Calculated properties

formula	symmetry	method	remark	energy of mixing from Cs2AgTlF6 and Cs2AgTlCl6 in the Fm-3m structure [meV/atom]
Cs2AgTlCl4F2	I4/mmm	GAM	doubtful: the cell and its end members may not have kept one structure	18.61